Simulation summary

[r2SCAN] Co2HfSi2 in I4/mmm: cell length a = 3.699 Å, c = 9.548 Å, density ρ = 8.960 g/cm³, average distance from each atom to its closest neighbor = 2.347 Å
[r2SCAN] ordered AlP0.5As0.5 in R-3m, (0001) biaxial strain, ε = +2.4%: cell length a = 3.713 Å, c = 35.39 Å, density ρ = 3.769 g/cm³, average distance from each atom to its closest neighbor = 2.583 Å, minimum distance from As to its nearest neighbors = 2.623 Å, distance from As to its farthest first-shell neighbor = 2.654 Å
[r2SCAN] SnGe3 in R3m: cell length a = 4.180 Å, c = 40.99 Å, density ρ = 5.406 g/cm³, average distance from each atom to its closest neighbor = 2.521 Å
[r2SCAN] Pb2Ge3C in Cm, at 2 GPa: cell length a = 13.30 Å, cell parameter along the b axis = 4.007 Å, c = 5.782 Å, density ρ = 7.660 g/cm³, average distance from each atom to its closest neighbor = 2.249 Å, minimum distance from Ge to its nearest neighbors = 1.955 Å